Computed values

| crystal | system | method | remark | result |
|---|---|---|---|---|
| scission of chemisorbed SiN into N and Si adatoms on Si-terminated CoSi₂(111) | - | harmonic transition-state theory on RPBE//rev-vdW-DF2 | the surface itself rearranges | log10 of the forward rate constant in s⁻¹ at 200 °C 1.9; log10 of the forward rate constant in s⁻¹ at 300 °C 3.8; log10 of the forward rate constant in s⁻¹ at 400 °C 5.1; log10 of the reverse rate constant in s⁻¹ at 300 °C, per site at unit coverages 11.2 |
| conversion of adsorbed CHC and adsorbed oxygen into adsorbed C2 and adsorbed OH on Pt(111) | - | harmonic transition-state theory on rev-vdW-DF2 | this method missed its lab check on barriers | log10 of the site-normalized forward rate constant in s⁻¹ at unit coverages, 200 °C -1.7; log10 of the site-normalized forward rate constant in s⁻¹ at unit coverages, 300 °C 0.9; log10 of the site-normalized forward rate constant in s⁻¹ at unit coverages, 400 °C 2.8; log10 of the reverse rate constant in s⁻¹ at 300 °C, per site at unit coverages 8.1 |
| Al(N(CH₃)₂)2 + CoCl₂ → Al(N(CH₃)₂)2Cl + CoCl (all species adsorbed, CoAl(110), Al/Co termination) | - | harmonic transition-state theory on optB88-vdW//rev-vdW-DF2 | the same calculation in rev-vdW-DF2 missed its lab check on barriers; a lower minimum lies just before the saddle | log10 of the site-normalized forward rate constant in s⁻¹ at unit coverages, 200 °C 8.5; log10 of the site-normalized forward rate constant in s⁻¹ at unit coverages, 300 °C 9.2; log10 of the site-normalized forward rate constant in s⁻¹ at unit coverages, 400 °C 9.8 |
| surface decomposition of AlCl₂F* to AlClF* + Cl* on the Al termination of Al₃Ta(110) | - | harmonic transition-state theory on rev-vdW-DF2 | this method missed its lab check on barriers | log10 of the forward rate constant in s⁻¹ at 200 °C 6.2; log10 of the forward rate constant in s⁻¹ at 300 °C 7.4; log10 of the forward rate constant in s⁻¹ at 400 °C 8.2; log10 of the reverse rate constant in s⁻¹ at 300 °C, per site at unit coverages 11.9; log10 of the probability of reaction per surface impingement from the gas at 300 °C 0.0 |
| the reaction Ni(Me-amd)* → Ni* + Me-amd* on Al/Ni-terminated NiAl(110) precovered with 4.3 CN per nm² | 0.94 nm² cell, Me-amd: N,N'-dimethylacetamidinate | harmonic transition-state theory on r2SCAN+rVV10//rev-vdW-DF2 | the same calculation in rev-vdW-DF2 missed its lab check on clean surfaces' barriers; the surface itself rearranges; the saddle has no imaginary mode on a rigid slab; the layer rearranges into a higher form than its reference, and a lower one may exist; the search may have missed a lower arrangement of the layer | log10 of the forward rate constant in s⁻¹ at 200 °C 9.8; log10 of the forward rate constant in s⁻¹ at 300 °C 10.2; log10 of the forward rate constant in s⁻¹ at 400 °C 10.5 |
| SiIN(C(CH₃)(NCH(CH₃)₂))(CH(CH₃)₂)* → iPr-amd* + SiI* on the Ni/Si-terminated NiSi(111) surface | iPr-amd: N,N'-diisopropylacetamidinate | harmonic transition-state theory on optB88-vdW//rev-vdW-DF2 | the same calculation in rev-vdW-DF2 missed its lab check on barriers; the surface itself rearranges; the saddle has no imaginary mode on a rigid slab; the saddle is mainly another motion than the bond's breaking | log10 of the forward rate constant in s⁻¹ at 200 °C 9.9; log10 of the forward rate constant in s⁻¹ at 300 °C 10.4; log10 of the forward rate constant in s⁻¹ at 400 °C 10.8 |
| surface reaction MoBr₄* + H* → MoBr₃* + HBr* on the Si-terminated Mo₃Si(110) surface | - | harmonic transition-state theory on optB88-vdW//rev-vdW-DF2 | the same calculation in rev-vdW-DF2 missed its lab check on barriers; probably too high; only an estimate, as no saddle converged | log10 of the site-normalized forward rate constant in s⁻¹ at unit coverages, 200 °C 3.0; log10 of the site-normalized forward rate constant in s⁻¹ at unit coverages, 300 °C 5.2; log10 of the site-normalized forward rate constant in s⁻¹ at unit coverages, 400 °C 6.8; log10 of the reverse rate constant in s⁻¹ at 300 °C, per site at unit coverages 7.3 |
| reaction Mo((CH3)3CN)2(N(CH3)2)2* → Mo((CH3)3CN)2(CH3NCH2)(N(CH3)2)* + H* on Si-terminated tetragonal MoSi2(112) | - | harmonic transition-state theory on rev-vdW-DF2 | this method missed its lab check on barriers; the surface itself rearranges; the barrier may be far too high, as the path may not begin at the reactant's lowest pose | log10 of the forward rate constant in s⁻¹ at 200 °C -2.2; log10 of the forward rate constant in s⁻¹ at 300 °C 0.2; log10 of the forward rate constant in s⁻¹ at 400 °C 1.8; log10 of the reverse rate constant in s⁻¹ at 300 °C, per site at unit coverages -0.2; log10 of the probability of reaction per surface impingement from the gas at 300 °C 0.0 |